{"compound": "thermal atomic layer deposition of molybdenum on Mo(110) from alternating pulses of MoI4 and AlH3(N(CH3)3)", "system": "doses: 10 Pa for 2 s then 100 Pa for 10 s, with 5 s purges", "method": "a mean-field microkinetic model on r2SCAN+rVV10//rev-vdW-DF2 (worse than guessing on published processes)", "remark": "this model missed its lab check; some by-products' volatility is assumed; saturation is unsure, as dense layers rebuild the surface; growth, with solid MoC favoured; the co-reactant alone keeps depositing its own metal", "net areal density of Mo atoms added per cycle at 100 °C [atoms/nm²]": 2.3}